Computed values

HSE06 gives a C vacancy near the interface of SiO2 on 4H-SiC(11-20) (2.3 Å into the 4H-SiC from interface 1, at a site bonded to 4 Si) (remark: one site in one model; involves a charge that breaks a bond of the interface's own) a total spin magnetic moment (q = -1) of 1 μ_B, a minimum silicon–silicon separation across the vacancy in the -1 charge state of 2.69 Å and a largest atomic Hirshfeld spin population, on Si, charge state -1 of 0.36 μ_B.